Computed values

alpha-In2CdSe4, +1% biaxial strain in the (001) plane, other dimensions held | DFT (PBEsol) | m_e* 0.11 m₀; vs expt.: unstrained In2CdSe4 (α, P-42m): electron mass 0.15 m_e (300 K, thermoelectric power)
w-BN, -3% uniaxial strain along [0001] | non-SCC DFTB (tight binding) | m_e* 0.67 m₀
B3 AlP, +0.8% biaxial strain in the (110) plane | DFT (PBE) (remark: doubtful) | m_e* 0.33 m₀
trirutile-type Ta2MgO6, +1.6% uniaxial strain along [001] | DFT (PBE) (remark: doubtful: the k-points may have missed a band edge, or a crossing of bands) | m_e* 1.38 m₀
CdI2, isolated sheet | DFT (LDA) | m_e* 0.42 m₀
TiZrPb2O6 (space group P4mm, no. 99) | DFT (r2SCAN) (remark: doubtful) | m_e* 1.01 m₀
SiC (space group P3m1, no. 156), -1.5% biaxial strain in the (10-10) plane | DFT (r2SCAN) | m_e* 0.35 m₀; vs expt.: unstrained SiC (alpha, wurtzite, P63mc): electron mass 0.6 m_e (300 K)
calcite-type CdCO3, +4.5% biaxial strain in the (0001) plane, other dimensions held | MS2 | m_e* 0.51 m₀
β-GaLiO2, +1% biaxial strain in the (010) plane | mBJ | m_e* 0.52 m₀
AlFeBi2O6 (space group R3, no. 146), +1.5% biaxial strain in the (0001) plane, other dimensions held | DFT (PBE) (remark: doubtful) | m_e* 7.47 m₀
Ti3HfO8 (space group C2/m, no. 12), +2% biaxial strain in the (100) plane | GFN1-xTB (tight binding) (remark: doubtful) | m_e* 1.34 m₀
T2-MgAl2C2 (space group P-3m1), -1.2% biaxial strain in the (0001) plane | GLLB-SC | m_e* 0.38 m₀
PtSnS4 (space group C2/m, no. 12), -1.5% biaxial strain in the (001) plane | optB88-vdW | m_e* 0.41 m₀
PbGeSSe (space group Pmn2_1, no. 31), +4.5% shear strain between [001] and [100] | GLLB-SC | m_e* 0.27 m₀
ZrHfPb2O6 (space group I4/m, no. 87) | DFT (PBE) | m_e* 0.31 m₀
Zn3MgO4 (space group P3m1, no. 156) | DFT (LDA) | m_e* 0.21 m₀
PtHfS2Se2, isolated sheet, +3.2% biaxial strain in its plane | DFT (PBEsol) | m_e* 0.40 m₀
Sc2O3 (space group Ia-3, no. 206), on the lattice of Y2O3 | DFT (PBEsol) | m_e* 1.70 m₀
Pb2BiNbO6 (space group Pmm2) | DFT (PBE) | m_e* 0.56 m₀
RbKH2 (space group P4/mmm, no. 123) | DFT (r2SCAN) (remark: doubtful) | m_e* 0.44 m₀
cubic perovskite HfSrO3 | DFT (LDA) | m_e* 0.47 m₀
BiSbTe3, sheet | GLLB-SC | m_e* 0.11 m₀
ZnMgSiO4 (space group C2/m, no. 12), -1% uniaxial strain along [010] | DFT (PBE) | m_e* 0.36 m₀
Si2N2O (space group Cmc21) | DFT (PBE) | m_e* 0.46 m₀